Calculated properties

compound & symmetry & functional & mean atomic volume [Å³/atom] \\
\hline
ZrCrN & P4/nmm & r²SCAN & 12.1 \\